| Crystal | Space group | Theory | Transverse speed of sound in a polycrystal [km/s] | Elastic Debye temperature [K] |
|---|---|---|---|---|
| Hg3PbF8 | Pm-3m | LDA | 1.565 | 218.2 |